Computed values

Q: What does HSE06 hybrid DFT give for BiGaSeTe2 [R-3m, no. 166] (remark: doubtful)?
A: The calculated band gap is 0.21 eV.

Task: estimate the HISS result for BaInGeH [P3m1, no. 156].
Answer: calculated band gap 1.04 eV

In the lab, GaSb (F-43m) shows a band gap of 0.7 eV (cubic, 300 K).
Q: What does TASK give for zinc-blende GaSb?
A: The calculated band gap is 0.72 eV.

Q: What does optB88-vdW give for Ga2Al3P3As2 [R3m] (+0.5% biaxial strain in the (0001) plane)?
A: The calculated band gap is 1.35 eV.